Computed values

Compound; Symmetry; Case; Method; Softest optical mode frequency at q = 0 (negative if unstable) [cm⁻¹]
Ga2AlSb3; No. 119; -; MACE-MPA-0 (machine-learned potential); 56.61
ordered NiSe0.5Te0.5; No. 164; -; PET-OMat-S (machine-learned potential); 38.95
β-H2NiO2; -; +1.5% biaxial (0001) strain at constant perpendicular cell length; vdW-DF-C09; 323.7
GeBiSbTe4; No. 119; -; MACE-MPA-0 (machine-learned potential); -93.24